{"compound": "interstitial nitrogen at the Σ = 5 (210)[001] symmetrical tilt grain boundary in Al₃Sc (L12 structure)", "system": "A = 1.12 nm² per solute", "method": "RPBE", "remark": "not checked against measurements", "Rice-Wang change in work of separation per solute atom, solute at its most stable site on either fracture surface (negative if embrittling) [eV]": -0.61}
{"compound": "monoclinic Ga₂O₃", "system": "point defect Agᵢ, each chemical potential set to the energy per atom of the pure element", "method": "r²SCAN with HSE06 band edges", "remark": "a lower state may be missing; not checked against measurements", "midgap formation energy [eV]": 3.55, "favored charge state for the Fermi level at the gap center [e]": 1}
{"compound": "low-density amorphous InGaZnO₄ (5.24 g/cm³)", "system": "O atom (bonded to 1 In, 1 Ga and 1 Zn at 1.82 to 2.05 Å) (the higher in coupling of 2 such), pristine, quenched model 5", "method": "r2SCAN meta-GGA", "remark": "such values missed their lab check; a learned potential made the glass", "¹⁷O quadrupole coupling C_Q (eQV_zz/h) [MHz]": 5.49, "asymmetry parameter η of the electric field gradient tensor": 0.56}
{"compound": "gaseous SnF2(OH)", "system": "name: difluoro(hydroxo)tin", "method": "r²SCAN-D4//ωB97X-D3(BJ)", "remark": "not checked against measurements", "vertical ionization potential [eV]": 10.31, "adiabatic ionisation potential (AIP) [eV]": 9.46, "EA_v [eV]": 2.84, "EA_adiab [eV]": 3.57, "VDE of the anion [eV]": 4.03}
{"compound": "H-phase Ti₂CS", "system": "structure optimized with r2SCAN", "method": "r²SCAN + Boltzmann transport with a constant relaxation time", "remark": "this method missed its lab check on Hall coefficients for a constant mean free path", "low-field Hall coefficient R_0 for H ∥ a at T = 295 K [×10⁻¹⁰ m³/C]": -18.7, "weak-field ordinary Hall constant at 295 K for a c-axis field (positive if hole-like) [×10⁻¹⁰ m³/C]": -11.0, "direction-averaged ordinary low-field Hall coefficient R_H at 295 K (negative for electrons) [×10⁻¹⁰ m³/C]": -16.1}
{"compound": "CF₂CCHC(CF₂)OH(ads) on Al-terminated CuAl₂(001), θ phase", "method": "rev-vdW-DF2", "remark": "this method missed its lab check; some starts fell apart, so it may be short-lived", "adsorption energy E_ads (negative = bound) [eV]": -3.28, "formation energy w.r.t. H₂O(g) + CH₄(g) + HF(g) + H₂(g) [eV]": 8.03}
{"compound": "reactant complex of the gas-phase ligand exchange RuCp2 + AlCl3 → RuCpCl + AlCpCl2", "system": "2S+1 = 1", "method": "ωB97X-D3(BJ)", "Al–C separation for the bond created by the reaction [Å]": 2.22, "Mayer bond order for the aluminum–carbon bond established in the course of the reaction": 0.54}
{"compound": "gas-phase reaction SbH2(NEt2) → SbH2(NHEt) + C2H4", "method": "transition-state theory on CCSD(T)//PBE0-D3(BJ)", "remark": "not checked against measurements", "lg(k∞/s⁻¹) at T = 200 °C": -15.1, "lg(k∞/s⁻¹) at T = 300 °C": -10.1, "lg(k∞/s⁻¹) at T = 400 °C": -6.6}
{"compound": "gaseous SiH2", "system": "name: silylene", "method": "ωB97M-V//ωB97X-D3(BJ)", "Si 3p weight in the hole orbital created by vertical ionization [%]": 58, "Si 3s weight in the hole orbital created by vertical ionization [%]": 24, "H 1s weight in the hole orbital created by vertical ionization [%]": 15, "r_rms (ionized orbital, vertical ionization) [Å]": 1.5}
{"compound": "surface reaction Ti(NH₂)F₄_ads → Ti(NH)F₄_ads + H_ads on TiN(100), N/Ti termination", "method": "rev-vdW-DF2", "remark": "this method missed its lab check", "transition-state energy relative to the adsorbed reactant [eV]": 1.28}
{"compound": "Mo (110), bare", "system": "reaction Ru(dmpd)2 → C14H21Ru* + H* (by C-H scission; Ru(dmpd)2 = bis(2,4-dimethylpentadienyl)ruthenium), in-plane cell area 1.12 nm²", "method": "optB88-vdW//r²SCAN+rVV10", "remark": "r2SCAN+rVV10 missed its lab check on barriers; the adsorbed molecule has a nearly broken bond", "activation energy E_a referenced to the adsorbed state [eV]": 0.31}
{"compound": "isolated neutral He–Au atom pair", "system": "lowest potential curve found, separated-atom asymptote set to zero", "method": "scalar-relativistic PBE0", "remark": "not checked against measurements", "potential energy of interaction with the atoms 0.8 Å apart [eV]": 51.98, "potential energy of interaction with the atoms 0.9 Å apart [eV]": 31.84, "potential energy of interaction with the atoms 1 Å apart [eV]": 19.68, "potential energy of interaction with the atoms 1.1 Å apart [eV]": 12.26, "potential energy of interaction with the atoms 1.2 Å apart [eV]": 7.733, "potential energy of interaction with the atoms 1.3 Å apart [eV]": 4.972}
{"compound": "(0001) surface of titanium carrying 5.1 Cl per nm² on the terrace", "system": "etch step *TiCl2 + *Cl → TiCl3(g) (the Ti is an adatom, and takes Cl from the terrace), 1.19 nm² slab cell", "method": "r²SCAN+rVV10", "remark": "r2SCAN+rVV10's magnetism here may be an artefact", "titanium-chlorine distance in the transition-state geometry, for the bond that forms [Å]": 3.03, "length of the shortest of 3 scissile Ti-Cl bonds in the transition-state geometry [Å]": 2.44, "Ti–Cl separation at the saddle point (longest of 3 bonds broken in the reaction) [Å]": 4.65, "lower bound on the barrier's imaginary frequency along the reaction coordinate at the transition state [cm^-1]": 52}
{"compound": "non-crystalline In–Ga–Zn oxide with [In]:[Ga]:[Zn] = 1:3:2", "system": "H that isn't a hydroxyl's at interstitial H (charge 0; with a neutral H atom or a hole on O)", "method": "HSE06 on r²SCAN geometries", "remark": "a learned potential made the glass; such forms are almost never the stable ones; most sites ionize in HSE06", "¹H hyperfine Fermi contact term (9-site average) [MHz]": 970, "lowest ¹H A_iso among 9 sites [MHz]": 367, "highest ¹H isotropic hyperfine coupling A_iso among 9 sites [MHz]": 1254, "standard deviation (1σ) of the ¹H isotropic hyperfine coupling constant over 9 sites [MHz]": 261}
{"compound": "otherwise clean Ge(001)-2×1 with an in-plane strain of +1.5%", "system": "reaction H* + H* → H2(g) (recombinative desorption) at the two atoms of one dimer (Ge-H and Ge-H), in-plane supercell area 2.64 nm²", "method": "transition-state theory on rev-vdW-DF2//r²SCAN+rVV10", "remark": "r2SCAN+rVV10 missed its lab check on barriers", "log10 of the rate constant in s⁻¹ at 300 °C": -0.3, "log10 of the rate constant in s⁻¹ at 400 °C": 1.8, "log10 of the rate constant in s⁻¹ at 500 °C": 3.4}
{"compound": "alpha-cristobalite SiO₂ (101) surface, single silanol coverage 4.9 /nm²", "system": "reaction O-SiMe3* + MoO2Cl2 → O-MoO2Cl* + SiMe3Cl (inhibitor's displacement; following O-H* + SiMe3(NMe2) → O-SiMe3* + HNMe2; the grafted Si is bonded to one O of the surface), in-plane supercell area 1.63 nm²", "method": "ωB97M-V//r²SCAN+rVV10", "remark": "not checked against measurements", "E_a (relative to the adsorbed state) [eV]": 1.94, "ΔE_TS with reactants at infinite separation as reference [eV]": 1.25, "reverse barrier from the adsorbed products [eV]": 1.66, "max(E_j − E_i) over all states i and later states j of the reaction path, including the desorbed state [eV]": 1.94}
{"compound": "phosphorus atom replacing sulfur in a free-standing GaS monolayer", "method": "rev-vdW-DF2", "remark": "such values missed their lab check", "(+/0) donor level above the valence band [eV]": -0.09, "(+/0) donor level below the conduction band [eV]": 2.52, "defect level ε(+1/0) with respect to the vacuum level [eV]": -6.54, "(0/−) acceptor level above the valence band [eV]": 0.95, "(0/−) acceptor level below the conduction band [eV]": 1.48, "defect level ε(0/-1) with respect to the vacuum level [eV]": -5.49}
{"compound": "isolated neutral Mg–Ba atom pair", "system": "lowest state found, impact parameter b = 0, vs. E_cm", "method": "scalar-relativistic LDA", "remark": "not checked against measurements", "classical turning point at 1000 eV [Å]": 0.539, "classical turning point at 3000 eV [Å]": 0.3615}
{"compound": "dissociation of adsorbed CH₂CHO into adsorbed CHCHO and H on W(110)", "method": "harmonic transition-state theory on r²SCAN+rVV10//rev-vdW-DF2", "remark": "the same calculation in rev-vdW-DF2 missed its lab check on barriers", "200 °C forward rate constant, log10(k/s⁻¹)": 9.6, "300 °C forward rate constant, log10(k/s⁻¹)": 10.2, "400 °C forward rate constant, log10(k/s⁻¹)": 10.6, "log10 k_b (s⁻¹ per site, unit coverages) at 300 °C": 3.0}
{"compound": "gas-phase reaction [GaMe2(NH2)]2 → 2 GaMe2(NH2)", "method": "CCSD(T)//PBE0-D3(BJ)", "remark": "not checked against measurements", "ΔH_diss(298 K) [kJ/mol]": 190.7}
{"compound": "OH-terminated amorphous Ta₂O₅ (4.7 OH nm⁻²)", "system": "reaction C4H12NOSi* + H* → C4H13NOSi at a full inhibitor layer of bis(dimethylamino)dimethylsilane (bound by SiMe2(NMe2)2 + H* → SiC4H12N* + C2H7N; 3.1 per nm²), in-plane cell area 1.27 nm²", "method": "optB88-vdW//r²SCAN+rVV10", "remark": "r2SCAN+rVV10 missed its lab check on layers' densities and losses; one patch of a glass that a learned potential made; the slab has a lower form", "activation energy [eV]": 0.58, "reaction energy before product desorption [eV]": 0.55, "E_rxn, separated final state [eV]": 2.26, "product desorption energy [eV]": 1.71}
{"compound": "wurtzite-structure AlN with an overall cation-site Sc fraction of 41.7% and the dopants placed only in every other basal plane", "system": "relaxed lattice, Al₂₈Sc₂₀N₄₈ simulation cell, single ferroelectric domain", "method": "DFT-LDA", "piezoelectric tensor element e33 [C/m2]": 2.30, "piezoelectric tensor element e31 [C/m2]": -0.66, "piezoelectric tensor element e15 [C/m2]": -0.31, "clamped-film piezoelectric coefficient e31,f [C/m2]": -2.34}
{"compound": "a-Ga-Zn-O (cation ratio Ga:Zn = 2:1)", "system": "O atom (bonded to 2 Ga and 1 Zn; 2.64 Å from the defect) at an O vacancy holding two H (charge 0; as two H on metals; the missing O was bonded to 3 Ga; nearest metals Ga at 1.9 Å, Ga at 2.0 Å, Ga at 2.4 Å, Ga at 3.3 Å and Ga at 3.4 Å)", "method": "r2SCAN meta-GGA", "remark": "not checked against measurements; a learned potential made the glass; with the core hole its sign may differ", "O 1s binding energy shift without final-state effects, relative to the O average in the defect-free film [eV]": 0.01, "initial-state oxygen 1s core-electron binding energy minus that of the same atom without the defect [eV]": -0.36}
{"compound": "process e⁻ + Mo(PF₃)₃ → Mo(PF₃)₂⁻ + PF₃ (DEA, gas phase)", "method": "ωB97M-V//ωB97X-D3(BJ)", "remark": "not checked against measurements", "thermodynamic energy threshold E_thr at 0 K [eV]": 0.85}